When ZnPbS2 [P4/mmm, no. 123] is calculated with PET-OMat-S (machine-learned potential), the shear modulus (VRH average) is 28.77 GPa, the modulus of elasticity (Hill average) is 73.11 GPa, the elastic constant C11 is 89.96 GPa, the elastic constant C12 is 47.11 GPa, the elastic constant C13 is 22.55 GPa and the elastic constant C33 is 114.2 GPa.